Computed values

DFT-r2SCAN gives SrCa2S3 [#164] a bulk over shear modulus of 1.46, a longitudinal sound speed of 6.11 km/s, a transverse sound speed of 3.66 km/s, a mean sound speed of 4.04 km/s, a Debye temperature of 414 K and a minimum lattice thermal conductivity of 0.88 W/(m K).
DFT-r2SCAN gives HfTiO4 [P1] a bulk over shear modulus of 2.46, a longitudinal sound speed of 6.35 km/s, a transverse sound speed of 3.26 km/s, a mean sound speed of 3.65 km/s, a Debye temperature of 486 K and a minimum lattice thermal conductivity of 1.4 W/(m K).
r²SCAN+U gives CaCr2HfO6 [#146] a bulk over shear modulus of 2.01, a longitudinal sound speed of 6.85 km/s, a transverse sound speed of 3.74 km/s, a mean sound speed of 4.17 km/s, a Debye temperature of 557 K and a minimum lattice thermal conductivity of 1.6 W/(m K).
DFT-r2SCAN gives NiSnS [#29] (remark: metallic, and in good metals electrons carry most of the heat) a bulk over shear modulus of 1.68, a longitudinal sound speed of 5.36 km/s, a transverse sound speed of 3.08 km/s, a mean sound speed of 3.43 km/s, a Debye temperature of 396 K and a minimum lattice thermal conductivity of 0.97 W/(m K).
DFT-r2SCAN gives Y4CoSn8 [#25] (remark: metallic, and in good metals electrons carry most of the heat) a bulk over shear modulus of 1.70, a longitudinal sound speed of 4.11 km/s, a transverse sound speed of 2.36 km/s, a mean sound speed of 2.62 km/s, a Debye temperature of 267 K and a minimum lattice thermal conductivity of 0.58 W/(m K).
r²SCAN+U predicts that delafossite CuCoO2 has a bulk over shear modulus of 2.59, a longitudinal sound speed of 6.89 km/s, a transverse sound speed of 3.48 km/s, a mean sound speed of 3.90 km/s, a Debye temperature of 542 K and a minimum lattice thermal conductivity of 1.7 W/(m K).
DFT-r2SCAN predicts that TiPd4In3 [P4/mmm] (remark: metallic, and in good metals electrons carry most of the heat) has a bulk over shear modulus of 3.69, a longitudinal sound speed of 4.38 km/s, a transverse sound speed of 1.95 km/s, a mean sound speed of 2.20 km/s, a Debye temperature of 255 K and a minimum lattice thermal conductivity of 0.70 W/(m K).
DFT-r2SCAN predicts that FeCoAlGe [#216] (remark: metallic, and in good metals electrons carry most of the heat) has a bulk over shear modulus of 1.59, a longitudinal sound speed of 6.39 km/s, a transverse sound speed of 3.74 km/s, a mean sound speed of 4.15 km/s, a Debye temperature of 547 K and a minimum lattice thermal conductivity of 1.5 W/(m K).